Simulation summary

cubic ordered Rb0.25Li1.75O (P-43m) was studied in RPA@r²SCAN, where its formation energy equals -1.6 eV/atom. Within r²SCAN, rhombohedral Ga5N2P2As (R3m) is found to have a formation energy of -0.3 eV/atom. Within SG4, Hf2TiInC (P4/mmm) is found to have a formation energy of -0.6 eV/atom. triclinic Sr2Al2Si2PN5 (P1) was studied in r²SCAN, where its formation energy equals -1.2 eV/atom. Within LDA, cubic MgYCu2 (Fm-3m) is found to have a formation energy of -0.2 eV/atom. Within WC, tetragonal MgAu2Se4 (I4_1/a) (remark: doubtful: it includes the strain energy of another functional's geometry) is found to have a formation energy of -0.4 eV/atom. Within LDA, monoclinic CaSnBr4 (C2/m) is found to have a formation energy of -1.7 eV/atom. trigonal SrSbBiO6 (P312) was studied in LAK, where its formation energy equals -1.9 eV/atom. RuIr3 (Pm-3m) was studied in r²SCAN+SOC, where its formation energy equals 0.0 eV/atom. Within LDA, trigonal MgSr2Sb2 (P-3m1) is found to have a formation energy of -0.7 eV/atom. Within r²SCAN, orthorhombic MgCd2SSe2 (Cmc2_1) is found to have a formation energy of -1.0 eV/atom. Within HSE06, orthorhombic Ta5Sn (Cmmm) (remark: doubtful: it includes the strain energy of another functional's geometry) is found to have a formation energy of -0.1 eV/atom.